Relaxed structures from a DFT study of the reaction Si-N + H2S → Si-SH + H-N of one molecule with one Si-N bond in amorphous Si2N2O

They can include metastable forms, forms that only their symmetry keeps from distorting, and reference structures, such as a clean host or a free molecule. Many lattices were held, and may come from another functional. Learned potentials proposed many of the starting structures, and made any amorphous part.

A cell of the film with the gas or its products, at a minimum along the reaction's path (2 H, 44 N, 22 O, 1 S and 44 Si atoms), relaxed in r2SCAN+rVV10:
113
Lattice="10.8818 0.0427 0.0285 0.0427 10.5321 -0.1121 0.0285 -0.1121 10.9284" pbc="T T T"
Si 2.852 0.158 0.082
Si 0.715 2.432 0.296
N 9.237 5.313 0.261
Si 7.259 0.102 0.615
Si 8.896 3.592 0.575
Si 2.238 5.087 0.636
Si 5.182 6.154 0.74
H 5.571 3.307 1.039
S 4.465 2.616 1.349
N 6.851 6.503 1.288
N 4.707 7.729 1.321
H 5.136 1.466 1.359
N 3.841 5.207 1.361
O 6.782 9.448 1.423
O 7.418 1.386 1.547
Si 8.553 6.333 1.524
N 9.37 7.931 1.485
N 3.466 10.491 1.543
N 1.872 7.978 1.585
Si 3.418 8.739 1.814
N 0.866 2.506 1.916
O 1.234 5.441 1.874
Si 6.275 7.998 1.929
N 8.97 3.125 2.299
Si 1.429 6.806 2.732
O 0.088 9.746 2.943
Si 7.786 2.032 2.985
Si 10.579 2.939 3.001
Si 10.042 8.461 3.037
Si 3.771 5.278 3.118
O 8.781 5.815 3.09
Si 3.38 0.252 3.383
N 3.674 9.12 3.495
N 6.59 8.016 3.591
N 5.346 5.427 3.731
N 2.817 6.6 3.689
N 0.04 7.102 3.685
N 7.245 0.517 3.945
O 1.943 0.752 3.878
N 2.929 4.019 3.852
O 10.323 1.651 4.071
N 6.742 2.895 4.067
N 10.884 4.298 4.094
Si 0.429 0.324 4.2
Si 9.971 5.754 4.238
O 8.955 8.895 4.152
Si 7.428 9.386 4.23
N 4.361 1.327 4.353
Si 3.422 7.886 4.601
Si 6.05 1.457 4.736
Si 6.044 6.744 4.66
Si 6.057 4.282 4.801
Si 3.544 2.801 4.879
Si 1.507 4.267 4.892
N 4.795 7.433 5.549
N 6.917 5.554 5.595
N 2.049 2.863 5.718
O 6.855 9.309 5.733
N 0.482 10.307 5.753
N 4.877 3.481 5.861
O 1.286 5.502 6
N 9.54 5.885 6
N 2.655 8.434 6
O 9.193 1.229 6.432
O 8.05 3.507 6.511
N 6.348 1.323 6.609
Si 8.139 5.144 6.713
Si 1.286 9.073 6.678
Si 0.084 6.18 6.907
Si 4.101 8.188 6.887
Si 6.374 10.099 7.028
Si 10.633 0.841 7.085
Si 7.984 2.036 7.101
O 0.328 7.792 7.065
Si 5.063 2.552 7.291
Si 2.09 2.711 7.374
N 4.746 9.729 7.385
N 3.55 1.765 7.591
O 0.641 2.028 7.694
O 6.552 7.176 7.878
O 2.217 4.161 8.105
N 7.6 9.66 8.145
N 1.969 9.897 8.089
O 3.959 7.272 8.243
Si 3.484 0.17 8.276
N 10.275 -0.031 8.519
N 8.02 5.122 8.502
N 10.774 5.553 8.58
N 8.113 1.676 8.745
N 5.861 3.134 8.683
Si 7.41 8.165 8.909
Si 5.343 7.051 9.031
Si 8.703 0.104 9.077
Si 1.356 4.898 9.293
Si 6.675 4.505 9.448
Si 0.776 10.113 9.37
Si 9.28 5.804 9.503
Si 6.813 2.122 9.749
N 8.787 7.48 9.669
O 3.89 0.474 9.819
O 6.054 8.275 9.891
N 5.467 5.641 9.972
N 2.032 6.186 10.286
N 0.327 8.657 10.257
O 6.353 0.704 10.395
O 2.874 8.923 10.501
N 1.349 0.762 10.589
N 1.539 3.759 10.585
N 8.745 10.037 10.604
O 10.033 2.567 10.71
N 7.331 3.446 10.715
Si 1.704 7.793 10.807
Si 9.591 8.524 10.823

A cell of the film with the gas or its products, at a minimum along the reaction's path (2 H, 44 N, 22 O, 1 S and 44 Si atoms), relaxed in r2SCAN+rVV10:
113
Lattice="10.8818 0.0427 0.0285 0.0427 10.5321 -0.1121 0.0285 -0.1121 10.9284" pbc="T T T"
Si 2.939 0.199 0.07
S 4.556 2.697 0.246
Si 0.769 2.425 0.286
N 9.254 5.285 0.267
Si 8.997 3.561 0.574
Si 7.233 0.044 0.677
H 6.684 3.789 0.66
Si 2.241 5.1 0.652
Si 5.17 6.143 0.741
N 6.854 6.454 1.306
N 4.727 7.726 1.322
H 5.036 2.308 1.438
N 3.824 5.235 1.391
Si 8.563 6.31 1.532
N 9.392 7.896 1.496
O 6.86 9.385 1.526
N 3.523 10.522 1.541
O 7.243 1.398 1.555
N 1.872 7.975 1.611
Si 3.427 8.756 1.769
N 0.861 2.481 1.912
O 1.217 5.44 1.879
Si 6.282 7.947 1.971
N 8.973 3.045 2.269
Si 1.423 6.799 2.747
Si 7.756 1.995 2.979
Si 10.583 2.901 3.011
O 0.082 9.729 2.974
Si 3.76 5.282 3.128
O 8.784 5.766 3.087
Si 10.041 8.441 3.052
Si 3.388 0.242 3.371
N 3.684 9.108 3.475
N 6.59 7.975 3.629
N 5.336 5.412 3.742
N 2.794 6.582 3.72
N 10.913 7.124 3.732
N 2.921 3.993 3.818
O 1.947 0.704 3.915
N 7.254 0.503 3.965
O 10.326 1.638 4.1
N 6.735 2.888 4.051
N 10.877 4.273 4.086
Si 0.422 0.303 4.238
Si 9.968 5.728 4.242
O 8.947 8.869 4.157
Si 7.423 9.363 4.244
N 4.373 1.345 4.3
Si 3.405 7.89 4.592
Si 6.024 6.723 4.687
Si 6.056 1.451 4.753
Si 6.051 4.266 4.804
Si 3.537 2.791 4.859
Si 1.504 4.253 4.876
N 6.9 5.536 5.614
N 4.763 7.408 5.551
N 2.049 2.858 5.71
N 4.86 3.464 5.838
O 6.868 9.294 5.751
N 0.414 10.308 5.796
O 1.275 5.481 5.993
N 9.532 5.848 6.002
N 2.626 8.438 5.992
O 7.998 3.489 6.544
N 6.309 1.311 6.622
O 9.113 1.258 6.572
Si 8.132 5.118 6.715
Si 1.248 9.059 6.68
Si 0.076 6.157 6.905
Si 4.077 8.171 6.879
Si 6.374 10.087 7.041
Si 10.575 0.851 7.142
O 0.299 7.771 7.061
Si 7.889 2.06 7.25
Si 5.03 2.545 7.271
N 4.73 9.713 7.321
Si 2.072 2.709 7.368
N 3.522 1.752 7.592
O 0.621 2.043 7.688
O 6.572 7.174 7.887
O 2.216 4.156 8.108
N 1.928 9.874 8.088
Si 3.454 0.127 8.21
N 7.616 9.666 8.161
O 3.969 7.276 8.252
N 8.035 5.102 8.516
N 10.229 0.046 8.617
N 5.839 3.175 8.614
N 10.777 5.544 8.584
N 7.9 1.703 8.907
Si 7.431 8.17 8.917
Si 5.357 7.059 9.036
Si 8.633 0.168 9.175
Si 1.366 4.904 9.3
Si 6.649 4.503 9.37
Si 0.769 10.138 9.395
Si 9.292 5.804 9.512
O 3.94 0.306 9.726
N 8.802 7.474 9.688
Si 6.421 2.046 9.942
O 6.079 8.261 9.907
N 5.48 5.639 9.97
N 2.03 6.196 10.295
N 0.338 8.679 10.282
O 6.333 0.461 10.401
N 1.427 0.786 10.566
N 1.542 3.776 10.596
O 2.906 8.915 10.589
O 10.079 2.545 10.667
N 8.751 10.036 10.685
N 7.308 3.452 10.778
Si 1.706 7.803 10.833
Si 9.602 8.527 10.847

A cell of the film after the reaction (2 H, 44 N, 22 O, 1 S and 44 Si atoms), relaxed in r2SCAN+rVV10:
113
Lattice="10.8818 0.0427 0.0285 0.0427 10.5321 -0.1121 0.0285 -0.1121 10.9284" pbc="T T T"
Si 2.934 0.178 0.078
Si 0.772 2.423 0.29
N 9.267 5.287 0.266
S 4.687 2.611 0.446
Si 9.004 3.562 0.567
H 6.689 3.756 0.645
Si 7.225 0.039 0.665
Si 2.226 5.114 0.657
Si 5.176 6.133 0.745
N 6.859 6.449 1.304
N 4.73 7.714 1.327
N 3.816 5.228 1.379
O 7.217 1.4 1.535
Si 8.568 6.308 1.53
N 9.391 7.897 1.497
O 6.858 9.381 1.518
N 3.521 10.491 1.544
N 1.882 7.973 1.605
Si 3.436 8.738 1.799
N 0.855 2.493 1.913
O 1.203 5.447 1.881
Si 6.288 7.942 1.968
N 8.966 3.035 2.26
Si 1.422 6.805 2.748
Si 7.732 1.997 2.958
Si 10.574 2.898 3.013
O 0.083 9.728 2.973
Si 3.76 5.274 3.122
O 8.787 5.765 3.086
Si 10.038 8.444 3.054
Si 3.393 0.24 3.371
N 3.687 9.104 3.493
N 6.59 7.973 3.627
N 5.335 5.412 3.738
N 2.798 6.581 3.714
N 10.913 7.129 3.735
N 2.919 3.992 3.818
O 1.949 0.704 3.904
N 7.247 0.502 3.951
O 10.331 1.636 4.102
N 6.736 2.887 4.051
N 10.872 4.271 4.087
Si 0.427 0.303 4.236
Si 9.97 5.729 4.242
O 8.944 8.874 4.158
Si 7.418 9.365 4.239
N 4.372 1.339 4.307
Si 3.407 7.88 4.603
Si 6.055 1.449 4.748
Si 6.025 6.72 4.685
Si 6.05 4.264 4.799
Si 3.537 2.788 4.857
Si 1.502 4.249 4.874
N 6.903 5.532 5.609
N 4.768 7.403 5.56
N 2.048 2.854 5.707
O 6.855 9.3 5.743
N 4.861 3.465 5.838
N 0.424 10.307 5.795
O 1.277 5.479 5.991
N 9.534 5.851 6.001
N 2.631 8.43 6.004
O 8.002 3.487 6.543
N 6.313 1.31 6.62
O 9.122 1.254 6.564
Si 8.135 5.117 6.71
Si 1.253 9.06 6.686
Si 0.079 6.157 6.904
Si 4.082 8.167 6.889
Si 6.375 10.087 7.043
Si 10.581 0.85 7.141
O 0.303 7.771 7.065
Si 7.897 2.055 7.242
Si 5.036 2.544 7.269
N 4.733 9.709 7.343
Si 2.076 2.706 7.364
N 3.527 1.752 7.585
O 0.626 2.043 7.69
O 6.573 7.164 7.887
O 2.225 4.153 8.108
N 1.931 9.881 8.091
Si 3.457 0.134 8.222
N 7.623 9.656 8.153
O 3.972 7.265 8.258
N 8.044 5.102 8.511
N 10.233 0.044 8.614
N 5.838 3.171 8.622
N 10.783 5.539 8.581
N 7.907 1.697 8.898
Si 7.434 8.163 8.913
Si 5.362 7.046 9.04
Si 8.635 0.161 9.169
Si 1.371 4.902 9.296
Si 6.665 4.497 9.368
Si 0.77 10.138 9.398
Si 9.299 5.803 9.51
O 3.926 0.355 9.741
N 8.806 7.472 9.686
Si 6.433 2.042 9.94
O 6.084 8.25 9.908
N 5.483 5.623 9.973
N 2.024 6.197 10.293
N 0.336 8.679 10.284
O 6.339 0.445 10.373
H 4.03 3.262 10.517
O 2.901 8.915 10.548
N 1.424 0.779 10.581
N 1.566 3.77 10.596
O 10.092 2.551 10.658
N 8.751 10.035 10.682
N 7.332 3.453 10.763
Si 1.71 7.808 10.826
Si 9.601 8.526 10.848

A cell of the film with the gas or its products, at a minimum along the reaction's path (2 H, 44 N, 22 O, 1 S and 44 Si atoms), relaxed in r2SCAN+rVV10:
113
Lattice="10.8818 0.0427 0.0285 0.0427 10.5321 -0.1121 0.0285 -0.1121 10.9284" pbc="T T T"
Si 1.696 7.877 -0.062
H 4.518 3.139 0.037
Si 9.581 8.602 -0.046
Si 2.869 0.124 0.152
N 9.262 5.278 0.317
Si 0.736 2.399 0.358
Si 8.918 3.555 0.626
Si 7.274 0.066 0.666
Si 2.24 5.064 0.703
Si 5.208 6.102 0.81
H 4.986 1.472 0.876
S 4.441 2.622 1.269
N 6.877 6.46 1.349
N 3.84 5.19 1.427
N 4.734 7.683 1.384
N 9.39 7.895 1.544
O 6.808 9.406 1.474
O 7.391 1.355 1.592
Si 8.578 6.293 1.581
N 1.898 7.94 1.645
N 3.503 10.425 1.601
O 1.235 5.412 1.939
Si 3.448 8.686 1.888
N 0.873 2.474 1.977
Si 6.303 7.957 1.984
N 8.981 3.079 2.348
Si 1.442 6.777 2.796
Si 7.779 2.007 3.018
O 0.108 9.71 2.997
Si 10.587 2.899 3.062
O 8.803 5.776 3.146
Si 10.057 8.429 3.095
Si 3.784 5.255 3.18
Si 3.402 0.211 3.429
N 6.611 7.982 3.648
N 3.699 9.081 3.567
N 0.054 7.073 3.749
N 5.36 5.4 3.79
N 2.827 6.568 3.758
O 1.969 0.711 3.929
N 2.949 3.982 3.898
N 7.261 0.487 3.993
O 10.35 1.615 4.136
N 6.754 2.868 4.116
N 10.897 4.261 4.152
O 8.972 8.869 4.209
Si 0.454 0.287 4.254
Si 9.989 5.719 4.297
Si 7.444 9.357 4.282
N 4.387 1.316 4.362
Si 6.064 6.713 4.72
Si 3.441 7.849 4.671
Si 6.07 1.427 4.784
Si 3.564 2.771 4.929
Si 1.523 4.229 4.942
Si 6.074 4.251 4.854
N 4.817 7.396 5.615
N 6.938 5.519 5.65
N 2.072 2.828 5.771
O 6.869 9.279 5.784
N 0.509 10.269 5.808
N 4.896 3.444 5.915
O 1.306 5.461 6.055
N 9.559 5.851 6.057
N 2.678 8.394 6.072
O 9.217 1.184 6.479
O 8.074 3.47 6.562
N 6.367 1.288 6.659
Si 1.308 9.037 6.741
Si 8.161 5.108 6.768
Si 0.105 6.144 6.963
Si 4.124 8.149 6.956
Si 10.656 0.802 7.138
Si 8.011 1.996 7.144
O 0.349 7.755 7.123
Si 6.395 10.064 7.085
Si 5.087 2.515 7.345
Si 2.111 2.675 7.427
N 4.768 9.693 7.451
N 3.573 1.729 7.645
O 0.661 1.993 7.744
O 6.567 7.135 7.941
N 1.99 9.866 8.149
O 2.241 4.122 8.166
N 7.623 9.617 8.197
Si 3.504 0.135 8.338
O 3.98 7.234 8.312
N 10.343 10.461 8.461
N 8.043 5.088 8.556
N 10.795 5.516 8.634
N 5.883 3.094 8.742
N 8.146 1.635 8.786
Si 7.43 8.125 8.966
Si 8.727 0.062 9.128
Si 5.363 7.008 9.1
Si 1.376 4.864 9.351
Si 0.798 10.079 9.432
Si 6.706 4.466 9.51
Si 9.303 5.769 9.559
N 8.809 7.444 9.726
Si 6.86 2.087 9.797
O 3.905 0.45 9.883
N 5.488 5.593 10.038
O 6.077 8.234 9.953
N 2.044 6.155 10.345
N 0.345 8.625 10.319
O 6.383 0.66 10.423
O 2.888 8.894 10.546
N 1.558 3.729 10.646
N 1.368 0.728 10.655
N 8.764 10.004 10.659
O 10.057 2.531 10.762
N 7.368 3.406 10.759

A cell of the film with the gas or its products, at a minimum along the reaction's path (2 H, 44 N, 22 O, 1 S and 44 Si atoms), relaxed in r2SCAN+rVV10:
113
Lattice="10.8818 0.0427 0.0285 0.0427 10.5321 -0.1121 0.0285 -0.1121 10.9284" pbc="T T T"
Si 2.9 0.14 0.09
N 9.322 5.402 0.206
Si 0.718 2.425 0.271
Si 8.99 3.713 0.448
H 5.282 2.87 0.603
Si 2.239 5.084 0.656
Si 7.454 0.101 0.844
Si 5.186 6.09 0.764
N 6.871 6.439 1.278
N 3.826 5.159 1.376
N 4.723 7.67 1.386
Si 8.581 6.329 1.518
N 9.381 7.927 1.494
O 6.822 9.364 1.459
N 3.525 10.509 1.549
N 1.901 7.99 1.596
Si 3.457 8.738 1.835
N 0.736 2.508 1.891
S 5.419 2.828 1.929
O 1.224 5.455 1.884
Si 6.301 7.912 1.971
O 7.867 1.054 2.067
N 8.882 3.374 2.151
Si 7.442 2.553 2.579
Si 1.439 6.821 2.745
O 0.048 9.755 2.944
Si 10.452 2.95 2.977
H 6.257 -0.003 3.09
Si 3.75 5.217 3.134
O 8.778 5.876 3.106
Si 10.013 8.473 3.051
Si 3.346 0.27 3.387
N 3.666 9.134 3.515
N 6.599 7.792 3.646
N 2.841 6.586 3.684
N 0.046 7.127 3.703
O 1.889 0.767 3.815
N 5.314 5.281 3.805
N 2.858 3.989 3.864
N 6.53 0.002 4.067
O 10.262 1.676 4.059
N 10.811 4.292 4.084
O 8.896 8.927 4.132
Si 0.378 0.359 4.177
N 6.837 2.743 4.219
Si 9.962 5.78 4.245
N 4.26 1.369 4.389
Si 7.327 9.114 4.405
Si 3.43 7.875 4.6
Si 5.992 6.593 4.716
Si 5.94 1.37 4.808
Si 3.475 2.804 4.923
Si 1.432 4.232 4.887
Si 6.055 4.157 4.884
N 4.784 7.388 5.57
N 1.981 2.849 5.748
N 6.889 5.451 5.661
N 0.49 10.323 5.742
N 4.848 3.413 5.921
O 1.256 5.492 5.974
N 9.521 5.897 6.002
N 2.652 8.413 5.999
O 7.057 9.069 5.983
O 9.153 1.132 6.433
N 6.34 1.239 6.639
O 8.113 3.462 6.58
Si 8.16 5.106 6.732
Si 1.288 9.078 6.659
Si 0.079 6.193 6.893
Si 4.079 8.142 6.902
O 0.318 7.804 7.038
Si 10.607 0.805 7.094
Si 7.978 1.977 7.113
Si 6.385 10.016 7.097
Si 5.041 2.493 7.351
Si 2.045 2.686 7.4
N 4.736 9.683 7.388
N 3.513 1.739 7.627
O 0.596 2.002 7.722
O 6.514 7.18 7.939
O 2.193 4.146 8.108
N 1.975 9.876 8.094
Si 3.488 0.139 8.294
O 3.92 7.229 8.257
N 7.504 9.691 8.341
N 10.313 10.452 8.419
N 8.025 5.158 8.498
N 10.788 5.585 8.569
N 5.875 3.075 8.729
N 8.134 1.635 8.762
Si 7.344 8.156 9.007
Si 8.716 0.077 9.149
Si 5.293 7.012 9.067
Si 1.361 4.905 9.302
Si 6.687 4.503 9.432
Si 0.791 10.093 9.375
Si 9.295 5.87 9.47
N 8.781 7.524 9.679
O 3.961 0.462 9.834
Si 6.905 2.125 9.802
N 5.444 5.588 9.983
O 5.976 8.219 9.969
N 2.048 6.178 10.3
N 0.362 8.633 10.26
O 2.917 8.911 10.506
N 1.392 0.753 10.583
O 10.07 2.605 10.617
N 1.569 3.751 10.592
O 6.533 0.852 10.743
N 7.433 3.502 10.652
N 8.842 10.056 10.685
Si 1.738 7.787 10.822
Si 9.633 8.52 10.846

A cell of the film after the reaction (2 H, 44 N, 22 O, 1 S and 44 Si atoms), relaxed in r2SCAN+rVV10:
113
Lattice="10.8818 0.0427 0.0285 0.0427 10.5321 -0.1121 0.0285 -0.1121 10.9284" pbc="T T T"
Si 2.909 0.118 0.091
N 9.33 5.381 0.204
Si 0.737 2.405 0.282
Si 9.02 3.686 0.434
Si 2.193 5.082 0.679
Si 7.417 0.083 0.843
Si 5.188 6.006 0.808
N 6.88 6.416 1.286
N 3.755 5.165 1.419
N 4.721 7.62 1.403
S 5.675 3.191 1.477
Si 8.586 6.304 1.521
N 9.378 7.906 1.504
O 6.817 9.339 1.472
N 3.546 10.488 1.549
N 1.898 7.982 1.61
Si 3.468 8.707 1.844
N 0.767 2.495 1.904
O 1.165 5.463 1.896
Si 6.299 7.881 1.972
O 7.743 1.068 2.069
N 8.916 3.339 2.139
H 4.824 2.93 2.488
Si 7.438 2.6 2.566
Si 1.409 6.824 2.758
Si 10.468 2.93 2.979
O 10.924 9.779 2.983
H 6.324 10.518 2.982
O 8.775 5.84 3.108
Si 9.995 8.462 3.062
Si 3.703 5.238 3.164
Si 3.343 0.251 3.378
N 3.669 9.121 3.525
N 2.798 6.591 3.717
N 6.589 7.769 3.652
O 1.89 0.735 3.832
N 5.28 5.269 3.811
N 10.903 7.163 3.753
N 2.839 3.986 3.881
N 6.551 10.512 3.969
O 10.267 1.657 4.059
N 10.802 4.271 4.097
O 8.877 8.931 4.131
Si 0.375 0.336 4.19
N 6.812 2.743 4.189
N 4.27 1.402 4.313
Si 9.951 5.76 4.253
Si 7.308 9.093 4.413
Si 3.416 7.874 4.62
Si 5.975 6.578 4.721
Si 5.939 1.366 4.798
Si 3.462 2.797 4.927
Si 6.036 4.146 4.882
Si 1.414 4.214 4.906
N 4.769 7.367 5.582
N 6.876 5.434 5.657
N 1.972 2.826 5.756
N 0.48 10.306 5.755
N 4.839 3.391 5.921
O 1.245 5.472 5.99
N 9.509 5.878 6.007
N 2.647 8.404 6.023
O 7.042 9.04 5.991
O 9.15 1.127 6.44
N 6.328 1.221 6.632
O 8.086 3.444 6.578
Si 8.146 5.088 6.732
Si 1.277 9.062 6.676
Si 0.065 6.178 6.901
Si 4.074 8.115 6.924
O 0.305 7.788 7.047
Si 10.598 0.79 7.108
Si 7.965 1.96 7.12
Si 6.378 9.994 7.103
Si 5.035 2.473 7.354
Si 2.04 2.666 7.41
N 4.73 9.661 7.396
N 3.507 1.715 7.622
O 0.592 1.985 7.735
O 6.493 7.15 7.961
O 2.19 4.125 8.12
N 1.963 9.861 8.107
Si 3.481 0.117 8.296
O 3.913 7.205 8.282
N 7.501 9.662 8.343
N 10.302 10.442 8.435
N 8.021 5.146 8.496
N 10.781 5.567 8.572
N 5.868 3.061 8.726
N 8.106 1.605 8.763
Si 7.331 8.132 9.017
Si 5.281 6.982 9.105
Si 8.7 0.058 9.161
Si 1.355 4.891 9.31
Si 6.69 4.479 9.43
Si 0.783 10.083 9.39
Si 9.291 5.857 9.473
N 8.774 7.509 9.69
O 3.96 0.439 9.831
Si 6.87 2.094 9.81
N 5.443 5.551 10.011
O 5.972 8.196 9.991
N 2.024 6.168 10.313
N 0.352 8.628 10.278
O 2.916 8.89 10.514
N 1.402 0.735 10.595
O 10.094 2.566 10.618
N 7.481 3.468 10.616
N 1.556 3.744 10.603
O 6.501 0.798 10.715
N 8.827 10.046 10.704
Si 1.728 7.777 10.835
Si 9.621 8.509 10.859

A cell of the film with the gas or its products, at a minimum along the reaction's path (2 H, 44 N, 22 O, 1 S and 44 Si atoms), relaxed in r2SCAN+rVV10:
113
Lattice="11.0211 -0.1372 0.0608 -0.1372 10.9211 0.0347 0.0607 0.0347 10.7902" pbc="T T T"
Si 4.646 6.213 0.114
N 10.362 7.406 0.311
Si 1.785 1.825 0.419
N 6.765 2.102 0.517
Si 2.363 8.035 0.498
Si 9.27 6.164 0.828
N 2.965 0.74 1.042
Si 5.737 3.457 0.982
N 9.789 4.463 1.012
N 3.11 6.539 1.022
O 5.836 6.928 0.981
Si 6.389 0.446 1.122
O 9.95 9.908 1.286
O 1.24 2.949 1.423
Si 10.72 8.504 1.552
N 1.418 8.782 1.657
Si 0.04 3.896 1.919
N 4.627 2.701 2.108
O 5.229 0.057 2.235
O 7.673 0.201 2.154
N 8.305 6.769 2.208
N 6.111 4.688 2.276
O 0.928 5.209 2.326
Si 6.606 6.354 2.3
Si 4.003 1.139 2.364
Si 2.428 5.841 2.488
O 0.759 0.711 2.903
N 10.582 7.879 3.109
N 10.256 2.843 3.225
Si 4.826 3.992 3.207
O 3.468 4.843 3.196
Si 1.261 8.375 3.324
Si 9.291 7.011 3.745
O 6.097 7.14 3.665
Si 7.628 0.095 3.767
N 2.109 6.964 3.773
Si 10.622 1.276 3.941
N 3.497 0.85 3.998
O 7.736 3.298 4.093
O 9.414 5.414 4.067
Si 1.825 0.452 4.163
Si 9.244 3.809 4.196
N 9.281 0.211 4.364
N 1.539 9.65 4.392
N 6.359 1.042 4.489
N 7.312 9.442 4.553
O 5.224 3.548 4.716
Si 6.055 8.302 4.829
Si 4.883 0.23 4.985
Si 6.577 2.668 5.019
N 4.689 9.388 5.031
N 0.798 1.457 5.172
N 9.22 7.889 5.349
Si 1.902 6.451 5.423
Si 8.799 9.615 5.377
O 9.755 3.521 5.692
O 2.695 5.095 5.823
N 0.245 6.298 5.988
Si 1.663 9.292 6.034
N 5.56 7.392 6.335
N 2.538 7.821 6.259
Si 4.165 8.371 6.344
Si 10.416 4.703 6.627
Si 10.401 7.557 6.601
O 2.399 10.629 6.57
N 4.939 0.668 6.687
Si 0.9 2.141 6.739
N 6.951 2.765 6.683
N 0.187 9.222 6.786
O 8.892 10.091 6.96
N 0.683 3.876 7.101
Si 2.385 4.142 7.127
N 2.568 2.407 7.223
N 8.868 5.136 7.393
Si 5.934 1.711 7.613
Si 3.635 10.734 7.633
Si 7.534 4.045 7.71
N 10.904 1.064 7.835
Si 10.323 10.274 7.781
Si 5.926 6.749 7.929
N 4.096 9.143 7.874
N 6.139 5.053 7.983
O 3.349 4.752 8.299
N 10.141 7.224 8.282
O 7.397 7.382 8.281
O 6.942 0.937 8.634
N 4.896 2.649 8.61
Si 8.691 6.431 8.562
Si 3.273 2.112 8.755
Si 4.857 4.322 8.875
N 3.288 0.436 9.07
N 8.043 3.323 9.215
N 4.67 6.947 9.244
Si 3.5 8.241 9.166
Si 10.598 1.786 9.39
N 10.427 9.63 9.393
Si 0.029 8.12 9.474
H 7.251 9.97 9.5
O 10.593 3.396 9.556
N 1.761 7.895 9.622
Si 7.682 1.794 9.826
O 2.54 2.781 10.031
N 9.181 1.016 10.094
N 8.62 5.75 10.111
Si 9.255 4.145 10.183
N 0.556 1.094 10.481
O 5.414 0.237 10.615
N 5.077 4.577 10.581
Si 3.714 10.77 10.642
N 3.663 9.079 10.683
S 7.021 9.356 10.675
Si 10.167 10.749 10.692
H 8.283 8.902 10.81

A cell of the film after the reaction (2 H, 44 N, 22 O, 1 S and 44 Si atoms), relaxed in r2SCAN+rVV10:
113
Lattice="11.0211 -0.1372 0.0608 -0.1372 10.9211 0.0347 0.0607 0.0347 10.7902" pbc="T T T"
Si 1.788 1.759 0.307
N 6.562 2.27 0.276
N 10.338 7.357 0.264
Si 2.363 8.078 0.452
Si 9.263 6.081 0.763
H 7.378 9.643 0.816
N 3.042 0.735 0.924
Si 5.607 3.577 0.87
N 9.815 4.39 0.903
O 5.88 6.936 0.865
N 3.118 6.59 0.984
Si 6.344 0.806 1.171
O 9.963 9.901 1.235
O 1.252 2.868 1.346
Si 10.69 8.465 1.485
N 1.384 8.781 1.614
Si 0.071 3.859 1.807
N 4.502 2.804 2.008
O 7.683 0.928 2.113
S 7.204 9.19 2.073
O 5.22 0.289 2.241
N 6.046 4.721 2.177
O 0.956 5.173 2.203
Si 6.602 6.361 2.226
N 8.334 6.558 2.18
Si 3.916 1.242 2.322
Si 2.425 5.863 2.426
O 0.802 0.692 2.841
Si 4.803 4.034 3.147
N 10.53 7.895 3.063
N 10.287 2.837 3.155
O 3.468 4.917 3.196
Si 1.218 8.374 3.28
H 9.538 10.322 3.272
Si 7.508 -0.074 3.47
Si 9.288 6.938 3.685
N 2.041 6.954 3.72
O 6.107 7.032 3.67
Si 10.688 1.307 3.838
N 9.346 -0.035 4.049
N 3.464 0.857 3.956
O 7.736 3.294 3.984
O 9.515 5.365 4.048
Si 1.824 0.416 4.144
Si 9.246 3.777 4.126
N 6.395 0.953 4.43
N 1.504 9.632 4.371
O 5.229 3.49 4.61
N 7.222 9.42 4.684
Si 6.008 8.237 4.803
Si 4.891 0.19 4.903
Si 6.588 2.604 4.891
N 4.623 9.341 4.943
N 0.753 1.42 5.127
N 9.201 7.809 5.312
Si 1.871 6.42 5.365
Si 8.722 9.489 5.371
O 9.715 3.453 5.634
O 2.658 5.052 5.735
N 0.234 6.253 5.95
Si 1.631 9.264 6.016
N 2.499 7.786 6.215
N 5.509 7.368 6.292
Si 4.12 8.346 6.28
N 4.904 0.665 6.583
N 6.933 2.758 6.563
Si 10.381 4.661 6.552
Si 10.388 7.496 6.567
O 2.334 10.614 6.581
Si 0.87 2.108 6.701
N 0.15 9.172 6.752
O 8.898 10.149 6.849
N 0.651 3.836 7.023
Si 2.351 4.112 7.048
N 2.539 2.371 7.168
N 8.841 5.135 7.3
Si 5.901 1.724 7.492
Si 7.507 4.037 7.598
Si 3.648 10.729 7.565
Si 10.3 10.241 7.728
N 10.876 1.025 7.786
N 4.065 9.133 7.795
N 6.13 5.066 7.909
Si 5.912 6.764 7.88
O 3.296 4.768 8.205
N 10.129 7.173 8.245
O 7.384 7.387 8.247
O 6.861 0.92 8.529
N 4.884 2.703 8.481
Si 8.66 6.404 8.508
Si 3.3 2.105 8.682
Si 4.815 4.367 8.769
N 3.487 0.448 9.044
N 8.072 3.277 9.059
Si 3.474 8.255 9.101
N 4.645 6.967 9.164
Si 10.547 1.747 9.331
N 10.357 9.593 9.336
Si -0.002 8.093 9.431
O 10.594 3.353 9.466
N 1.74 7.926 9.583
Si 7.6 1.786 9.693
O 2.506 2.747 9.93
N 8.597 5.69 10.045
N 9.101 0.997 10.054
Si 9.247 4.092 10.08
N 0.513 1.05 10.413
N 4.973 4.645 10.471
N 3.679 9.081 10.617
Si 3.932 10.749 10.607
Si 10.106 10.718 10.623
O 5.712 -0.013 10.707
Si 4.692 6.311 10.829
